Computed values

Within r2SCAN+U, CaV5O7 [P2_1] is found to have a formation enthalpy of -2.48 eV/atom.
LaHfNbO5 [Cmc2_1] was studied in r2SCAN, where its magnetic moment per atom equals 0.00 μB/atom.
TaSbAs(20-1) [C2/m] was studied in r2SCAN, where its vacuum work function equals 4.85 eV.
Within r2SCAN, Fe3PtN [Pm-3m] is found to have a G-modulus of 75 GPa and a Young's modulus of 202 GPa.
Cs5KCd2O4(NO3)2 [P-1] was studied in r2SCAN, where its G-modulus equals 8 GPa and its Young's modulus equals 23 GPa.
Mn6GaSiC2 [Fm-3m] was studied in r2SCAN, where its magnetic moment per atom equals 0.00 μB/atom.
Within r2SCAN, BaMg2Sn [P4/nmm] is found to have a mean atomic volume of 30.6 A^3/atom.
K3Na2Hf3Ti4Te14 [P-3m1] was studied in r2SCAN, where its mean atomic volume equals 30.1 A^3/atom.